DFT results

substitutional Ti on the Cu sublattice at the Σ5 (310)/[001] STGB in θ-CuAl$_{2}$, X_Cu substitutional at the GB, distance to GB plane 1.6 Å, one X atom per 0.91 nm² / DFT-r2SCAN (remark: not checked against measurements; a lower, rearranged form isn't counted) / E$_{seg}$ relative to a substitutional site in bulk CuAl$_{2}$ (negative if bound) -0.47 eV